DFT results

Task: estimate the ωB97M-V//PBE0-D3(BJ) result for the gas-phase reaction GaEt3(C2H4) → GaEt3 + C2H4 (remark: this method missed its lab check; a ligand is only loosely held).
Answer: bond dissociation energy at 298 K (as an enthalpy) 27.1 kJ/mol, free energy change ΔG for the reaction at 298 K, 1 bar -13 kJ/mol, free energy change ΔG for the reaction at 500 K, 1 bar -42 kJ/mol and free energy change ΔG for the reaction at 700 K, 1 bar -69 kJ/mol

Q: What does r2SCAN-D4//PBE0-D3(BJ) give for the gas-phase reaction BCl3(PMe3) → BCl3 + PMe3 (remark: this method missed its lab check)?
A: The bond dissociation energy at 298 K (as an enthalpy) is 126.5 kJ/mol.

Task: estimate the ωB97M(2)//PBE0-D3(BJ) result for the gas-phase reaction MgF → Mg + F (remark: not checked against measurements).
Answer: bond dissociation energy at 298 K (as an enthalpy) 428.8 kJ/mol

Q: What does CCSD(T)//PBE0-D3(BJ) give for the gas-phase reaction Ti(CF3)(OMe)3 → Ti(CF3)(OMe)2 + OMe (remark: not checked against measurements; a species has a lower, rearranged form)?
A: The bond dissociation energy at 298 K (as an enthalpy) is 414.8 kJ/mol.

Task: estimate the ωB97M(2)//PBE0-D3(BJ) result for the gas-phase reaction NbCl3 → NbCl2 + Cl (remark: not checked against measurements).
Answer: bond dissociation energy at 298 K (as an enthalpy) 414.3 kJ/mol

Task: estimate the PBE0-D3(BJ) result for the gas-phase reaction SF2 → SF + F (remark: not checked against measurements).
Answer: bond dissociation energy at 298 K (as an enthalpy) 364.7 kJ/mol and entropy of reaction, ΔS<sub>rxn</sub> (T = 298 K, P = 1 bar) 126 J/(mol K)

Q: What does PBE0-D3(BJ) give for the gas-phase reaction P(SH)3 → P(SH)2 + SH (remark: not checked against measurements)?
A: The bond dissociation energy at 298 K (as an enthalpy) is 253.5 kJ/mol and the entropy of reaction, ΔS<sub>rxn</sub> (T = 298 K, P = 1 bar) is 160 J/(mol K).

Task: estimate the r2SCAN-D4//PBE0-D3(BJ) result for the gas-phase reaction Re(CF3)(CO)5 → Re(CO)5 + CF3.
Answer: bond dissociation energy at 298 K (as an enthalpy) 249.9 kJ/mol

Q: What does PBE0-D3(BJ) give for the gas-phase reaction ZnMe(CH2Ph) → ZnMe + CH2Ph (remark: the same calculation in ωB97M-V missed its lab check)?
A: The bond dissociation energy at 298 K (as an enthalpy) is 240.6 kJ/mol and the entropy of reaction, ΔS<sub>rxn</sub> (T = 298 K, P = 1 bar) is 149 J/(mol K).

Task: estimate the CCSD(T)//PBE0-D3(BJ) result for the gas-phase reaction ZnH(OiPr) → Zn(OiPr) + H.
Answer: bond dissociation energy at 298 K (as an enthalpy) 346.1 kJ/mol

Q: What does CCSD(T)//PBE0-D3(BJ) give for the gas-phase reaction AlMeF2 → AlF2 + Me (remark: not checked against measurements)?
A: The bond dissociation energy at 298 K (as an enthalpy) is 353.9 kJ/mol.

Q: What does ωB97M(2)//PBE0-D3(BJ) give for the gas-phase reaction GaMe2(O2CH) → GaMe2 + O2CH (remark: not checked against measurements)?
A: The bond dissociation energy at 298 K (as an enthalpy) is 499.8 kJ/mol.

Q: What does ωB97M-V//PBE0-D3(BJ) give for the gas-phase reaction CH2F2 → CH2F + F?
A: The bond dissociation energy at 298 K (as an enthalpy) is 497.1 kJ/mol, the free energy change ΔG for the reaction at 298 K, 1 bar is 455 kJ/mol, the free energy change ΔG for the reaction at 500 K, 1 bar is 425 kJ/mol and the free energy change ΔG for the reaction at 700 K, 1 bar is 394 kJ/mol.

Task: estimate the ωB97M-V//PBE0-D3(BJ) result for the gas-phase reaction AlEt2Cl → AlEt2 + Cl (remark: not checked against measurements).
Answer: bond dissociation energy at 298 K (as an enthalpy) 522.2 kJ/mol, free energy change ΔG for the reaction at 298 K, 1 bar 483 kJ/mol, free energy change ΔG for the reaction at 500 K, 1 bar 456 kJ/mol and free energy change ΔG for the reaction at 700 K, 1 bar 428 kJ/mol

Q: What does r2SCAN-D4//PBE0-D3(BJ) give for the gas-phase reaction In(SiH3)Cl2 → In(SiH3)Cl + Cl (remark: not checked against measurements)?
A: The bond dissociation energy at 298 K (as an enthalpy) is 377.0 kJ/mol.

Task: estimate the PBE0-D3(BJ) result for the gas-phase reaction TaF4(NH2) → TaF4 + NH2 (remark: not checked against measurements).
Answer: bond dissociation energy at 298 K (as an enthalpy) 399.1 kJ/mol and entropy of reaction, ΔS<sub>rxn</sub> (T = 298 K, P = 1 bar) 167 J/(mol K)

Task: estimate the CCSD(T)//PBE0-D3(BJ) result for the gas-phase reaction TiMe(NMe2)3 → TiMe(NMe2)2 + NMe2 (remark: not checked against measurements).
Answer: bond dissociation energy at 298 K (as an enthalpy) 362.1 kJ/mol

Q: What does CCSD(T)//PBE0-D3(BJ) give for the gas-phase reaction TeCl(NCO) → TeCl + NCO (remark: not checked against measurements; spin-orbit coupling is treated only roughly)?
A: The bond dissociation energy at 298 K (as an enthalpy) is 240.0 kJ/mol.

Task: estimate the ωB97M(2)//PBE0-D3(BJ) result for the gas-phase reaction Ni(dmap)2 → Ni(dmap) + dmap (dmap: 1-dimethylamino-2-propoxo) (remark: not checked against measurements; a ground state's spin is unsure).
Answer: bond dissociation energy at 298 K (as an enthalpy) 473.1 kJ/mol

Task: estimate the ωB97M(2)//PBE0-D3(BJ) result for the gas-phase reaction Nb(OH)5 → Nb(OH)4 + OH (remark: not checked against measurements).
Answer: bond dissociation energy at 298 K (as an enthalpy) 414.2 kJ/mol

Q: What does PBE0-D3(BJ) give for the gas-phase reaction TeClBr → TeCl + Br (remark: spin-orbit coupling is treated only roughly)?
A: The bond dissociation energy at 298 K (as an enthalpy) is 207.6 kJ/mol and the entropy of reaction, ΔS<sub>rxn</sub> (T = 298 K, P = 1 bar) is 107 J/(mol K).

Q: What does CCSD(T)//PBE0-D3(BJ) give for the gas-phase reaction MgCl(NiPr2) → MgCl + NiPr2 (remark: not checked against measurements)?
A: The bond dissociation energy at 298 K (as an enthalpy) is 306.1 kJ/mol.

Task: estimate the ωB97M(2)//PBE0-D3(BJ) result for the gas-phase reaction SiBr(OMe)3 → SiBr(OMe)2 + OMe (remark: not checked against measurements).
Answer: bond dissociation energy at 298 K (as an enthalpy) 507.9 kJ/mol

Q: What does ωB97M(2)//PBE0-D3(BJ) give for the gas-phase reaction PtF3 → PtF2 + F (remark: not checked against measurements; spin-orbit coupling is treated only roughly)?
A: The bond dissociation energy at 298 K (as an enthalpy) is 223.8 kJ/mol.

Task: estimate the ωB97M-V//PBE0-D3(BJ) result for the gas-phase reaction ZrCp(NMe2)3 → ZrCp(NMe2)2 + NMe2 (remark: not checked against measurements).
Answer: bond dissociation energy at 298 K (as an enthalpy) 346.3 kJ/mol, free energy change ΔG for the reaction at 298 K, 1 bar 287 kJ/mol, free energy change ΔG for the reaction at 500 K, 1 bar 246 kJ/mol and free energy change ΔG for the reaction at 700 K, 1 bar 207 kJ/mol

Task: estimate the PBE0-D3(BJ) result for the gas-phase reaction Sr(NEtMe)2 → Sr(NEtMe) + NEtMe (remark: not checked against measurements).
Answer: bond dissociation energy at 298 K (as an enthalpy) 243.7 kJ/mol and entropy of reaction, ΔS<sub>rxn</sub> (T = 298 K, P = 1 bar) 192 J/(mol K)

Q: What does CCSD(T)//PBE0-D3(BJ) give for the gas-phase reaction Al(NMe2)2 → Al(NMe2) + NMe2 (remark: not checked against measurements)?
A: The bond dissociation energy at 298 K (as an enthalpy) is 197.1 kJ/mol.

Q: What does CCSD(T)//PBE0-D3(BJ) give for the gas-phase reaction Zr(NMe2)4(NH2Me) → Zr(NMe2)4 + MeNH2 (remark: not checked against measurements)?
A: The bond dissociation energy at 298 K (as an enthalpy) is 56.9 kJ/mol.

Q: What does PBE0-D3(BJ) give for the gas-phase reaction SeH(CF3) → SeH + CF3?
A: The bond dissociation energy at 298 K (as an enthalpy) is 258.7 kJ/mol and the entropy of reaction, ΔS<sub>rxn</sub> (T = 298 K, P = 1 bar) is 149 J/(mol K).

Q: What does CCSD(T)//PBE0-D3(BJ) give for the gas-phase reaction LaCp2Br → LaCp2 + Br (remark: not checked against measurements; a large T1 diagnostic)?
A: The bond dissociation energy at 298 K (as an enthalpy) is 471.1 kJ/mol.

Q: What does PBE0-D3(BJ) give for the gas-phase reaction IrBr3 → IrBr2 + Br (remark: not checked against measurements; a ground state's spin is unsure; spin-orbit coupling is treated only roughly)?
A: The bond dissociation energy at 298 K (as an enthalpy) is 208.5 kJ/mol and the entropy of reaction, ΔS<sub>rxn</sub> (T = 298 K, P = 1 bar) is 104 J/(mol K).

Q: What does ωB97M-V//PBE0-D3(BJ) give for the gas-phase reaction Mn(Me-amd)2 → Mn(Me-amd) + Me-amd (Me-amd: N,N'-dimethylacetamidinato) (remark: not checked against measurements)?
A: The bond dissociation energy at 298 K (as an enthalpy) is 386.0 kJ/mol, the free energy change ΔG for the reaction at 298 K, 1 bar is 331 kJ/mol, the free energy change ΔG for the reaction at 500 K, 1 bar is 291 kJ/mol and the free energy change ΔG for the reaction at 700 K, 1 bar is 251 kJ/mol.